Computed values

Crystal; Space group; Theory; Remark; Result
YAgIn2; No. 123; r²SCAN; -; "CIE 1976 lightness 83; color coordinate a* -2; b* 1; C* (CIELAB color) 2"
Y2Mo3Ge4; No. 62; r²SCAN; -; "Vzz(Y) 2.51 ×10²¹ V/m²; η of the EFG at Y 0.58"
RbPuMo2O8; P-3m1; r2SCAN+U; -; average volume per atom 20.5 Å³/atom
La2FeSi; No. 160; r2SCAN+rVV10; -; "Vzz(Fe) 2.84 ×10²¹ V/m²; η of the EFG at Fe 0.00; Vzz(Si) 1.96 ×10²¹ V/m²; η of the EFG at Si 0.00"
Ca2SnSbN; No. 123; r²SCAN; -; "optical absorption per unit volume of a small spherical particle in water between 400 and 700 nm 21 μm²/μm³; optical absorption per unit volume of a small spherical particle in water between 700 and 1350 nm 6.6 μm²/μm³"
Zn(HSeO3)2·4H2O; C2/c; r2SCAN+rVV10; -; calculated minimum vertical gap between the valence and conduction bands 5.12 eV
Ba2CdB6O12; No. 148; r²SCAN; -; "second-order elastic constant C11 165 GPa; second-order elastic constant C12 56.4 GPa; second-order elastic constant C13 33.5 GPa; second-order elastic constant C33 62.7 GPa; second-order elastic constant C44 12.0 GPa; second-order elastic constant C14 -7.6 GPa"
antiperovskite tetracobalt nitride; -; r²SCAN; -; "mean Co Bader volume 10.8 Å^3; mean N Bader volume 7.5 Å^3"
C14H14ClNO4; No. 9; r2SCAN+rVV10; -; "magnitude of the Cl quadrupole coupling constant 67.8 MHz; highest zero-field quadrupole resonance frequency of the Cl nuclei 34.0 MHz"
Ta3O2; No. 39; r²SCAN; metallic, and in good metals electrons carry most of the heat; "Pugh's ratio B/G 2.08; longitudinal sound velocity vL 4.99 km/s; transverse speed of sound 2.70 km/s; average speed of sound 3.01 km/s; Debye characteristic temperature 370 K; κ_min 0.98 W/mK"
CaV4O9; No. 85; r2SCAN+U; -; "second-order elastic constant C11 213 GPa; second-order elastic constant C12 54.2 GPa; second-order elastic constant C13 33.2 GPa; second-order elastic constant C33 54.3 GPa; second-order elastic constant C44 39.1 GPa; second-order elastic constant C66 64.5 GPa"
Mn3Cr4CmO12; Im-3; r2SCAN+U; -; formation energy from the elements -2.44 eV per atom
LaScIrO6; No. 163; r²SCAN; -; "Pugh's ratio B/G 2.78; longitudinal sound velocity vL 5.69 km/s; transverse speed of sound 2.80 km/s; average speed of sound 3.15 km/s; Debye characteristic temperature 390 K; κ_min 1.1 W/mK"
SrCa2RhO5; Immm; r²SCAN; -; me* 2.80 m0
Mg2RhO2(BO3); No. 55; r²SCAN; -; "mean Bader effective charge QB of Mg 1.76 e; mean Bader effective charge QB of Rh 1.32 e; mean Bader effective charge QB of B 2.41 e; mean Bader effective charge QB of O -1.45 e"
CoC8O4F4·4H2O; No. 2; r2SCAN+U+rVV10; -; "second-order elastic constant C24 0.9 GPa; second-order elastic constant C25 -3.6 GPa; second-order elastic constant C26 -1.6 GPa; second-order elastic constant C34 -3.3 GPa; second-order elastic constant C35 -32.6 GPa; second-order elastic constant C36 12.7 GPa"